Simulation summary

compound	case	theory	remark	result
amorphous In-Ga oxide (In:Ga = 3:1)	In atom (neighbours O at 2.07, 2.11, 2.15, 2.18, 2.26 and 2.40 Å; nearest metal In at 3.16 Å; 3.19 Å from the defect) at interstitial H (charge +1; as a hydroxyl; nearest metals In at 2.5 Å, In at 2.7 Å, In at 2.9 Å, In at 3.2 Å and In at 3.3 Å)	HSE06 ΔSCF on r2SCAN geometries	not checked against measurements; a learned potential made the glass; without the cell's charged background, about 0.2 eV higher per unit of positive charge	XPS chemical shift ΔE_b of the In 3d level relative to its mean in the defect-free film 0.09 eV
the gas-phase protolysis IrF6 + PH3 → Ir(PH2)F5 + HF	-	r2SCAN-D4//ωB97X-D3(BJ)	the same calculation in ωB97M-V missed its lab check on activation energies; strong spin-orbit coupling is left out	transition-state enthalpy at 298 K relative to the separated reactants, quartet path, step 2 of 2 71.5 kJ mol⁻¹